We ran G0W0 from PBEsol on CaAl₂Si₂ (space group P3̄m1, No. 164) (start: PBEsol) and found that its lifetime of electrons at 2 eV by G0W0 from PBEsol is 9.7 fs, its inelastic mean free path of electrons at 2 eV by G0W0 from PBEsol is 6.2 nm, its lifetime of holes at 2 eV by G0W0 from PBEsol is 6.1 fs, its inelastic mean free path of holes at 2 eV by G0W0 from PBEsol is 3.2 nm and its inelastic mean free path of electrons at 5 eV by G0W0 from PBEsol is 1.5 nm.
We ran G0W0 from PBEsol on Y2Ni3 (space group Cmce) (start: PBEsol) and found that its lifetime of electrons at 2 eV by G0W0 from PBEsol is 4.0 fs, its inelastic mean free path of electrons at 2 eV by G0W0 from PBEsol is 1.1 nm, its lifetime of holes at 2 eV by G0W0 from PBEsol is 3.4 fs, its inelastic mean free path of holes at 2 eV by G0W0 from PBEsol is 0.4 nm and its inelastic mean free path of electrons at 5 eV by G0W0 from PBEsol is 0.4 nm.
We ran G0W0 from PBEsol on In₃Se₂S₂ (space group C2/m, No. 12) (start: PBEsol) and found that its lifetime of electrons at 2 eV by G0W0 from PBEsol is 5.1 fs, its inelastic mean free path of electrons at 2 eV by G0W0 from PBEsol is 2.0 nm, its lifetime of holes at 2 eV by G0W0 from PBEsol is 9.5 fs, its inelastic mean free path of holes at 2 eV by G0W0 from PBEsol is 3.6 nm and its inelastic mean free path of electrons at 5 eV by G0W0 from PBEsol is 1.1 nm.
We ran G0W0 from PBEsol on Pt₃Cd₂ (space group I4/mmm, No. 139) (start: PBEsol) and found that its lifetime of electrons at 2 eV by G0W0 from PBEsol is 9.7 fs, its inelastic mean free path of electrons at 2 eV by G0W0 from PBEsol is 10.6 nm, its lifetime of holes at 2 eV by G0W0 from PBEsol is 4.0 fs, its inelastic mean free path of holes at 2 eV by G0W0 from PBEsol is 1.1 nm and its inelastic mean free path of electrons at 5 eV by G0W0 from PBEsol is 3.2 nm.
When orthorhombic Fe₃B is calculated with G0W0 from PBEsol, the lifetime of electrons at 2 eV by G0W0 from PBEsol is 3.0 fs, the inelastic mean free path of electrons at 2 eV by G0W0 from PBEsol is 0.6 nm, the inelastic mean free path of electrons at 5 eV by G0W0 from PBEsol is 0.4 nm, the lifetime of holes at 2 eV by G0W0 from PBEsol is 3.1 fs, the inelastic mean free path of holes at 2 eV by G0W0 from PBEsol is 0.3 nm and the ratio of majority to minority electrons' paths at 2 eV by G0W0 from PBEsol is 11.4.
We ran G0W0 from PBEsol on Ti₄NbIn₃ (space group I4/mmm, No. 139) (start: PBEsol) and found that its lifetime of electrons at 2 eV by G0W0 from PBEsol is 3.13 fs, its inelastic mean free path of electrons at 2 eV by G0W0 from PBEsol is 0.6 nm, its lifetime of holes at 2 eV by G0W0 from PBEsol is 3.4 fs, its inelastic mean free path of holes at 2 eV by G0W0 from PBEsol is 1.0 nm and its inelastic mean free path of electrons at 5 eV by G0W0 from PBEsol is 0.4 nm.
When ScNi5 (space group P6/mmm) is calculated with G0W0 from PBEsol, the lifetime of electrons at 2 eV by G0W0 from PBEsol is 7.0 fs, the inelastic mean free path of electrons at 2 eV by G0W0 from PBEsol is 2.1 nm, the inelastic mean free path of electrons at 5 eV by G0W0 from PBEsol is 1.0 nm, the lifetime of holes at 2 eV by G0W0 from PBEsol is 1.7 fs, the inelastic mean free path of holes at 2 eV by G0W0 from PBEsol is 0.3 nm and the ratio of majority to minority electrons' paths at 2 eV by G0W0 from PBEsol is 1.56.